According to r2SCAN+U, Rb<sub>3</sub>TlPu<sub>2</sub>O<sub>9</sub> (P-3m1, trigonal) has a volume per atom of 17.1 Å³ per atom. At the DFT (r2SCAN) level, Y<sub>2</sub>NiCu<sub>2</sub> (C2/m, monoclinic) shows a plasma frequency ω<sub>p</sub> of 3.35 eV, a Fermi-surface rms average of v<sub>F</sub> of 3.79 ×10⁵ m/s, a ρ<sub>0</sub> × λ of 17.6 ×10⁻¹⁶ Ω m², a plasma frequency along the direction where it is lowest of 2.92 eV, a highest plasma frequency ω<sub>p</sub> in any direction of 3.88 eV and a figure of merit ρλ along the optimal transport axis of 13.7 ×10⁻¹⁶ Ω m².